DFT results

## KPuH2Br8 [P-1]
r2SCAN+rVV10 shifted to the HSE06 gap results
theoretical optical absorption onset relative to Eg: 0.19 eV
threshold energy for direct absorption of 10 per micrometer: 1.93 eV
direct optical absorption coefficient α at λ = 589 nm: 13 per μm
ideal PCE at 0.5 μm absorber thickness (direct transitions only): 25.0 %

## Ti2Ni3Rh3 [Pmmm]
r2SCAN results
interband ε2 averaged over 800–2500 nm: 33

## ScIn2 [I4_1/amd]
r2SCAN results
plasma frequency: 3.34 eV
Fermi velocity vF (rms): 4.12 ×10⁵ m/s
interconnect figure of merit ρλ: 19.7 ×10⁻¹⁶ Ω m²
lowest plasma frequency ωp: 2.32 eV
ωp,max: 3.74 eV
best-axis ρλ: 15.7 ×10⁻¹⁶ Ω m²

## HoAuAl [Pnma]
r2SCAN results
unscreened plasma energy of the conduction electrons: 3.63 eV
minimum unscreened plasma energy over polarizations: 2.81 eV
ħω of the lowest plasmon: 13.97 eV
LSPR quality factor −ε′/ε″ (λ = 633 nm): 0.20
total solar absorptance of an opaque surface: 42 %
luminous transmittance T_lum for a 10 nm thin film: 31 %

## CsGaAl2Cl8 [R-3]
r2SCAN+rVV10 results
Al–Cl nearest-neighbor distance: 2.14 Å
Ga–Cl nearest-neighbor distance: 3.01 Å
Cs–Cl nearest-neighbor distance: 3.59 Å

## ScTiPt6 [P4/mmm]
r2SCAN results
DOS(EF) (with SOC): 0.48 per eV per atom
cohesive energy with SOC: 5.96 eV atom⁻¹

## CsCuHgS2 [P2/c]
r2SCAN+rVV10 results
absolute value of the nuclear quadrupole coupling constant of copper: 57.5 MHz
highest pure quadrupole resonance frequency of copper: 29.2 MHz
EFG Vzz (S): 5.95 ×10²¹ V/m²
EFG asymmetry (S): 0.63
absolute value of the nuclear quadrupole coupling constant of sulfur: 9.99 MHz
highest pure quadrupole resonance frequency of sulfur: 5.32 MHz

## Sr3MnSi2O8 [P-3m1]
HSE06 results
largest unsigned sphere-projected magnetic moment among manganese sites: 4.24 Bohr magnetons

## In2SiO5 [Pnnm]
HSE06 results
theoretical energy band gap: 3.84 eV

## SrPtSn2Si [I4mm]
r2SCAN results
number of 3p electrons per silicon atom in filled states: 3.0
Si 3p-band center vs. EF (occupied states): -3.32 eV

## ordered InSb0.5As0.5 [P-4m2]
r2SCAN+rVV10 results
total solar absorptance of an opaque surface: 62 %
luminous transmittance T_lum for a 10 nm thin film: 36 %
energy width ΔE of the hyperbolic window: 0.00 eV
interband ε2 averaged over 800–2500 nm: 3.3

## Y3Rh2Cu [P-3m1]
r2SCAN results
Y 4d projected DOS at the Fermi level (states/eV per Y atom): 0.50
Rh 4d projected DOS at the Fermi level (states/eV per Rh atom): 0.27
Cu 3d projected DOS at the Fermi level (states/eV per Cu atom): 0.094

## CoAu2F8 [C2/m]
r2SCAN+U+rVV10 results
C11: 83.8 GPa
C12: 33.5 GPa
C13: 59.9 GPa
C22: 155 GPa
C23: 53.8 GPa
C33: 202 GPa

## Au3Zn2Sn2 [C2/m]
r2SCAN results
interband ε2 at 3 eV: 10
interband ε2 at 5 eV: 3.6

## LaTa3O9 [C2/m]
r2SCAN results
formation energy: -3.30 eV atom⁻¹

## BaZrSiO5 [C2/c]
r2SCAN shifted to the HSE06 gap results
threshold energy for direct absorption of 1 per micrometer: 5.92 eV
theoretical optical absorption onset relative to Eg: 0.27 eV
threshold energy for direct absorption of 10 per micrometer: 6.30 eV
direct optical absorption coefficient α at λ = 589 nm: 0.00 per μm
ideal PCE at 0.5 μm absorber thickness (direct transitions only): 0.0 %

## Sc3Cu4Ge2Si2 [Immm]
r2SCAN results
formation energy: -0.65 eV atom⁻¹

## RbTcHCl6 [P1]
r2SCAN+rVV10 results
hole mass 6° off [01−1]: 2.7 m0
hole mass 3° off [011]: 6.6 m0
mh at 4° to the (100) plane normal: 31 m0

## Mn5FeO12 [C2/m]
r2SCAN+U+rVV10 results
average spin moment per Fe atom including induced moments: 2 Bohr magnetons

## C10H3Cl6NO [P21]
HSE06 results
theoretical energy band gap: 3.94 eV

## ZrPd9Ga2 [P4/mmm]
r2SCAN results
shear elastic modulus: 58.1 GPa
Young's modulus E: 157 GPa
Poisson's ratio ν: 0.35
theoretical density: 10.9 g/cm3
B: 176 GPa
elastic anisotropy (universal index): 1.2

## Cs2Rb3InBr6 [C2/m]
r2SCAN+rVV10 results
formation energy: -1.76 eV atom⁻¹

## Pd3AgAu12 [P4/mmm]
r2SCAN results
worst-axis ρ0λ: 11.0 ×10⁻¹⁶ Ω m²

## Ba2PdPaS5 [Cmc21]
r2SCAN+rVV10 results
average Ba Bader charge: 1.47 e
average Pd Bader charge: 0.12 e
average Pa Bader charge: 2.27 e
average S Bader charge: -1.07 e